CsCu3Na2P2 (space group No. 166) by r2SCAN → volume 22.7 Å³ per atom
MoRh4Pt4 (space group P1) by r2SCAN → volume 14.5 Å³ per atom
CaScNi2Ga (space group Imm2) by r2SCAN → volume 17.3 Å³ per atom
DyPS3Se (space group No. 2) by r2SCAN+rVV10 → volume 24.5 Å³ per atom
GeSc4Se3 (space group No. 65) by r2SCAN → volume 20.6 Å³ per atom
Ag2CaIn2 (space group No. 12) by r2SCAN → volume 24.4 Å³ per atom
As2Na2Se5 (space group No. 12) by r2SCAN+rVV10 → volume 26.1 Å³ per atom
C32H28Cl2CuN4O2 (space group No. 2) by r2SCAN+rVV10 → volume 9.7 Å³ per atom
Nb9Ta (space group No. 123) by r2SCAN → volume 18.0 Å³ per atom
As2BaCs2O6 (space group No. 12) by r2SCAN → volume 21.1 Å³ per atom
Al5Fe2Zr4 (space group No. 10) by r2SCAN → volume 18.1 Å³ per atom
Ru2TaTi (space group No. 123) by r2SCAN → volume 15.0 Å³ per atom